First-principles data

tetragonal CaAlIn [P-4m2], superlattice period 2 + 2 | PET-OMat-S (machine-learned potential) | volume 24.6 Å³/atom
FeCo3 [Pmm2] | MEAM (force field) | volume 11.3 Å³/atom